Calculated properties

According to GGA-PBEsol, the band of the O-H stretch of weakly hydrogen-bonded OH bonded to Si (the lower in wavenumber of 2 such; one mode per cell) at the reacting site before the step O-H* + Hf(MeCp)2Me(OMe) → O-Hf(MeCp)Me(OMe)* + MeCpH on SiO2(101) (α-cristobalite, 4.9 single silanols/nm²) (1.6 nm² surface cell) (remark: not checked against measurements) has an I_IR per cell (E ⊥ surface) of 15 km/mol.